DFT results

PdTl (space group #221) | r2SCAN, from the optical spectrum | plasma frequency of the conduction electrons 6.99 eV
SrPt2Ge2 (space group #139) | r2SCAN, from the optical spectrum | plasma frequency of the conduction electrons 5.58 eV
Sc2RhO2 (space group I4/mmm) | r2SCAN+rVV10, from the optical spectrum | plasma frequency of the conduction electrons 3.46 eV
ZrCl (space group P-3m1) | r2SCAN+rVV10, from the optical spectrum | plasma frequency of the conduction electrons 2.27 eV
CaPdZn4 (space group #187), wavelength: 532, thickness: 10 | PBEsol, from the optical spectrum | plasma frequency of the conduction electrons 6.09 eV
Ba2TiNbO6 (space group #225) | r2SCAN, from the optical spectrum | plasma frequency of the conduction electrons 3.43 eV
HfSbTe (space group #129) | r2SCAN+D4, from the optical spectrum | plasma frequency of the conduction electrons 4.19 eV
ScCuAs2 (space group #129) | r2SCAN+rVV10, from the optical spectrum | plasma frequency of the conduction electrons 5.18 eV
Na2Li2Cu4S5 (space group #166) | r2SCAN, from the optical spectrum | plasma frequency of the conduction electrons 2.57 eV
DyS (space group #225) | r2SCAN, from the optical spectrum | plasma frequency of the conduction electrons 7.14 eV
CaSc2GaC (space group #123) | r2SCAN, from the optical spectrum | plasma frequency of the conduction electrons 2.55 eV
hexagonal Laves phase YOs2 | r2SCAN, from the optical spectrum | plasma frequency of the conduction electrons 4.01 eV
MgRh4Ir4 (space group P-3m1) | r2SCAN, from the optical spectrum | plasma frequency of the conduction electrons 5.28 eV
CsAu2Bi2 (space group #139), wavelength: 1550, thickness: 10 | PBE, from the optical spectrum | plasma frequency of the conduction electrons 3.21 eV
NbPb4Se2 (space group P3m1), wavelength: 633, thickness: 10 | r2SCAN+rVV10, from the optical spectrum | plasma frequency of the conduction electrons 5.27 eV
Li7Pt4SnSb3 (space group #160) | r2SCAN, from the optical spectrum | plasma frequency of the conduction electrons 5.34 eV